Calculated properties

At the PBE0-D3(BJ)/SMD//B3LYP-D4 level, the cleavage of the Al–O bond by HCl in water for the Al(OH)2(H2O)-OAl(OH)2(H2O) cluster model of Al2O3 (reactants plus 3 explicit H2O, preformed etchant complex conc. 1 M, incoming group attaches to the metal first) (remark: this method missed its lab check; includes the metal's uptake of water; the metal may hold too few waters; forms with a further bridge, which can be much lower, were left out) shows a ΔG at 25 °C from the separated reactants to the first transition state (Al–Cl bond formation with hydrogen transfer) of -20.7 kJ mol⁻¹, a relative Gibbs energy ΔG of the intermediate (bond uncleaved, incoming non-water group bound to the metal, 25 °C, separated reactants as zero) of -35.1 kJ mol⁻¹ and a Gibbs free energy change from the separated reactants to the product complex at 25 °C of -16.9 kJ mol⁻¹.

According to r2SCAN-D4/SMD//B3LYP-D4, the formation of NH3 and ZrF3(OH) from H2O and ZrF3(NH2) in aqueous solution (purely implicit solvation in pure water, undissociated molecules at 1 M) (remark: checked against only a few measurements) has a Gibbs free energy change for the reaction at 25 °C of -74.2 kJ mol⁻¹.

At the DD-r2SCAN level, Sn on Zr's site in monoclinic ZrO2 (P21/c) (net spin 1 μB at charge +1 and 0 μB at charge 0) (remark: such values missed their lab check) shows a ħω_eff, charge state q = +1, along the +1/0 configuration coordinate of 32 meV, a Franck–Condon relaxation energy in charge state 0 after a vertical transition from charge state +1 of 1.31 eV, a Huang–Rhys factor S for relaxation in charge state 0 from the geometry of charge state +1 of 33, a ħω_eff, charge state q = 0, along the +1/0 configuration coordinate of 35 meV and a spectral width of the emission at T = 0 K (e⁻ capture, initial q = +1) of 0.57 eV.

At the r2SCAN level, a freestanding 1.14 nm (110) film of copper (Fm-3m) (slab of 9 atomic layers, ordered Cl adlayer (5.5 atoms/nm²) on the top surface, 300 K, transport along [1-10], projected onto atomic spheres) shows a ballistic conductance fraction on the Cl adatoms of 1.7 %, a ballistic conductance projected onto layer 1 from the top, normalized to the total of 9.7 %, a ballistic conductance projected onto layer 2 from the top, normalized to the total of 9.8 %, a ballistic conductance projected onto layer 3 from the top, normalized to the total of 11.3 %, a ballistic conductance projected onto layer 4 from the top, normalized to the total of 11.0 % and a ballistic conductance projected onto layer 5 from the top, normalized to the total of 11.6 %.

At the r2SCAN level, layered hexagonal (held flat) AlN with Mg on 16.7% of the cation sites and Zr on 16.7% of the cation sites (clamped to the wurtzite phase's (0001) plane at 0% biaxial strain, one quasi-random Al32Mg8Zr8N48 cell) (remark: not checked against measurements) shows a film energy relative to the wurtzite-type film of 262.3 meV per formula unit.

At the HSE06 level, interstitial Ni in alpha-Al2O3 (R-3c) (charge -1, spin 1/2, about C1 symmetry, nucleus: Ni with 3 O at 1.97 to 2.22 Å and 4 Al at 2.18 to 2.28 Å, part of the defect and with the most spin) (remark: transition-metal guests' couplings missed their lab check; this charge is never the stable one) shows a ⁶¹Ni principal hyperfine coupling constant of smallest magnitude of -762 MHz, a ⁶¹Ni A-tensor principal value (middle by magnitude) of -775 MHz, a largest-magnitude eigenvalue of the nickel-61 hyperfine coupling tensor of -817 MHz and a core-polarisation contribution to a_iso(⁶¹Ni) of -3.87 MHz.

According to RPBE//rev-vdW-DF2, the reaction 3 HfI4(g) + 4 (CH3)2NNH2(g) → Hf3N4(s) + 4 CH3NCH2(g) + 12 HI(g) (remark: this method missed its lab check, putting depositions too far uphill) has a reaction energy (electronic) of 6.60 eV, a thermodynamic driving force as ΔG of reaction at 200 °C, each gas at 1 bar of -1.00 eV, a thermodynamic driving force as ΔG of reaction at 300 °C, each gas at 1 bar of -2.18 eV and a thermodynamic driving force as ΔG of reaction at 400 °C, each gas at 1 bar of -3.37 eV.

At the HSE06-D3(BJ)//r2SCAN+rVV10 level, the reaction Ge-O-H* + AlMe3 → Ge-O-AlMe2* + CH4 (next cycle's ligand exchange; following O-H* + GeCl4 → O-GeCl3* + HCl and then O-GeCl3* + H2O → O-GeCl2(OH)* + HCl and then O-GeCl2(OH)* + H2O → O-GeCl(OH)2* + HCl and then O-GeCl(OH)2* + H2O → O-Ge(OH)3* + HCl; the grafted Ge is bonded to one O of the surface) on α-cristobalite SiO2(101) surface with 4.9 single silanol groups/nm² (calculated in a cell of 1.63 square nanometers) shows a position of the reacted slab's lowest empty electronic state relative to E_vac after release of any product gas of -1.44 eV.

At the DD-PBE0 on HSE06 geometries level, the Al_Hf–W_Hf pair in ordered Hf0.5Zr0.5O2 (Pc) (polar orthorhombic phase, Hf and Zr in alternate (001) planes, charge -1, spin 1, about C1 symmetry, nucleus: W with 7 O at 1.98 to 2.31 Å, part of the defect and with the most spin) (remark: transition-metal guests' couplings missed their lab check; the orbital term is left out, and may be large; the isotropic part lacks core polarization) shows a dipolar hyperfine constant T(¹⁸³W) (A∥ = A_iso + 2T) of 10.0 MHz.

At the PW6B95-D3(BJ)//ωB97X-D3(BJ) level, WCl5 + PH3 → W(PH2)Cl4 + HCl (gas-phase protonolysis) (remark: the same calculation in ωB97M-V missed its lab check on activation energies; strong spin-orbit coupling is left out) shows a Δ‡H at 298 K (doublet PES, referenced to separated reactants) of 64.4 kJ mol⁻¹.

At the HSE06 level, the N_O–V_Mg pair in magnesium monoxide (charge -1, spin 1, about C2v symmetry, nucleus: O with 6 Mg at 2.08 to 2.14 Å, 2.93 Å from the atom with the most spin, mean of 2 alike) shows a ¹⁷O principal hyperfine coupling constant (smallest in magnitude) of -0.12 MHz, an intermediate-magnitude principal value of the ¹⁷O hyperfine tensor of -0.14 MHz, a ¹⁷O principal hyperfine coupling constant (largest in magnitude) of -12.5 MHz and a core correction A_1c to the ¹⁷O Fermi-contact hyperfine coupling of 3.22 MHz.

At the transition-state theory with Eckart tunneling on CCSD(T)//ωB97X-D3(BJ) level, Sn(CH3)2Cl2 + HCl → Sn(CH3)Cl3 + CH4 (gas-phase protonolysis) (remark: the same calculation in ωB97M-V missed its lab check on rates; its basis overbinds saddles with such heavy atoms, so the barrier is probably too low) shows a log10 rate constant (cm3 molecule-1 s-1, 100 °C, high-P limit) of -30.7, a log10 rate constant (cm3 molecule-1 s-1, 200 °C, high-P limit) of -27.1, a log10 rate constant (cm3 molecule-1 s-1, 300 °C, high-P limit) of -24.6 and a log10 rate constant (cm3 molecule-1 s-1, 400 °C, high-P limit) of -22.9.